{"compound": "SnTe2 (tin ditelluride)", "system": "two-dimensional crystal, two layers, parallel, Te over Te", "method": "RPBE+D3", "work function [eV]": 5.04}